Compound	Method	Shortest C-C distance [Å]
Σ29 (423)[11-2] symmetric tilt grain boundary in diamond-cubic C	r2SCAN meta-GGA	1.45